Calculated properties

We ran DFT-r2SCAN on alpha-NbO(PO4) and found that its ΔH_f is -2.69 eV/atom.

When TaPtTe5 (space group Pmma) is calculated with r2SCAN+D4, the ΔH_f is -0.38 eV/atom.